DFT results

Crystal; Space group; Case; Functional; Remark; Surface energy [J/m2]
K2In(HF2)S2; C222_1; (100) face; r2SCAN+rVV10; may be polar; 1.30
GaAl3Sb4; Pmn2_1; (120) face; r2SCAN+rVV10; -; 0.66
CaPbGeO4; Pnma; (100) face; r2SCAN+rVV10; -; 0.49
BaLaBiBeS5; P212121; (210) surface; r2SCAN+rVV10; -; 0.63
Y4Fe2O9; P2_1/c; (001) face; r2SCAN; may be polar; 1.21
PbMg15Sb8N24; P1; (101) face; r2SCAN; may be polar; 1.33
LuScTi4Ni8Pd10; P4/mmm; (102) face, spin-unpolarized; r2SCAN; -; 2.02
PdTi5Si12O36; C2; (10-1) face; r2SCAN; -; 0.83